First-principles data

Calculations on Si–N hydrolysis (cluster: Si(NH2)3-NHCH3, model for: SiCN, reagent and solvent: water) (associative pathway in pure water, 3 extra explicit H2O) with ωB97M-V/SMD//B3LYP-D4 (remark: this method missed its lab check) yield an electronic energy of the reactant complex relative to the isolated reactants of -41.7 kJ mol⁻¹, an electronic energy of the Si–O bond-forming first transition state with respect to the separated reactants of 11.7 kJ mol⁻¹, a ΔEel(separated reactants → intermediate adduct) of -78.1 kJ mol⁻¹, an electronic energy of the second transition state (Si–N bond breaking) with respect to the isolated reactants of -59.6 kJ mol⁻¹ and a ΔE_elec of the product complex vs. separated reactants of -117.9 kJ mol⁻¹.
Calculations on a cluster of 2 W atoms on adsorbate-free Si(100) in the p(2×2) buckled-dimer reconstruction (no reaction with the surface) with rev-vdW-DF2 (remark: the same calculation in r2SCAN+rVV10 missed its lab check; may include a change of the surface itself; an atom lies within the surface; rests on an intact structure that is metastable against reacting with the surface) yield an energy of the heaped or upright form less the flat-lying form of 1.33 eV.
Calculations on a slab model of the orthorhombic Pca21 HfO2 (101) surface (free-standing, 8 cation layers) (polarization along c, H2O adsorbed on both sides, 3 per side per 36 Å² surface cell) with one-shot HSE06 on r2SCAN+rVV10 orbitals and geometries (remark: the same calculation in r2SCAN+rVV10 missed its lab check; includes the effect of the field from its faces' net charge; it may have no barrier to the lower form; only metastable) yield an E_ads per H2O on the clean slab (negative if exothermic) of -1.285 eV.
Calculations on polar orthorhombic (Pca21) Hf0.5Zr0.5O2 with Fe on 6.25% of the cation sites and compensating vacancies on 1.56% of the O sites (stress-free, one quasi-random Hf15Zr15Fe2O63 cell) with r²SCAN yield a tr(ε^S)/3 (static, relative) of 24.6, a κ along the long axis a (static, fixed strain) of 20.5, a static relative permittivity εr along the b axis at constant strain of 26.0 and a static dielectric constant along the polar c axis at fixed strain of 27.2.
Calculations on the Si–Si cleavage step in silicon wet etching by aqueous HF with H3O⁺ (cluster model Si(SiH3)2(OH)-SiH3) (reactants plus 3 explicit H2O, preformed etchant complex conc. 1 M, associative mechanism) with ωB97M-V/SMD//B3LYP-D4 (remark: this method missed its lab check; the change with temperature is unreliable) yield a Gibbs energy of activation at 80 °C taken as the largest increase from the reactants or any preceding minimum of 129.5 kJ mol⁻¹ and a log10 k (Eyring, per bond, k in s⁻¹, 80 °C, 1 M preassociated etchant) of -6.3.
With PBE0-D3(BJ)/SMD//B3LYP-D4, we obtain for the aqueous cleavage of the Si-N bond of Si(NHSiH3)2(OH)-NHSiH3 (a cluster model of silicon nitride) by H3PO4 with H3O⁺ (3 further explicit waters, etchant at 1 mol/L, its parts already together, an alternative to the lowest path found, associative path) (remark: this method missed its lab check; ωB97M-V's Si-N barriers are far below those from measured etch rates) a Gibbs energy of activation at 25 °C taken as the largest increase from the reactants or any preceding minimum of 40.5 kJ mol⁻¹.
Calculations on the reaction Cu* + I* + 2 CO(g) → Cu vacancy + CuI(CO)2(g) at a top Cu atom (originally bonded to 3 I) on CuI(110) (in-plane supercell area: 1.52 nm2) with HSE06-D3(BJ)//r2SCAN+rVV10 (remark: not checked against measurements; includes a rearrangement of the surface; the vacancy's form may be peculiar to r2SCAN+rVV10) yield a total reaction energy per atom removed of 2.31 eV.
With rev-vdW-DF2, we obtain for CH3C(CH2)CCH(a) → CH2C(CH2)CCH(a) + H(a) on the (110) face of CsCl-prototype RuSi terminated by both Ru and Si a TS C···H distance (bond cleavage) of 1.70 Å, a magnitude of the imaginary vibrational wavenumber at the saddle point, slab kept rigid of 663 cm-1, a net Bader charge of the adsorbate at the transition state of -1.58 e and a ΔE_ZPE‡ for the forward reaction of -0.21 eV.